Computed values

Si3N4(0001) (β phase, NH2: 6.0 nm⁻², NH: 6.0 nm⁻²), surface N atom (bonded to 2 H and Si, and to Mg of the adsorbate; donating an H bond to N; 0.1 Å above the adsorbate-free surface's top heavy atom) beside intact adsorbed MgCp2, adsorbate coverage of 0.67 per nm² by PBEsol ΔSCF on r2SCAN+rVV10 geometries (remark: its lab check passed, but had no case like this; partly dissociated, with a bond stretched by over 18%) => N 1s core-electron binding energy (CEBE) from the adsorbate-free substrate's vacuum level on a scale anchored to one measured line 402.43 eV, N 1s binding energy shift relative to the substrate peak 1.88 eV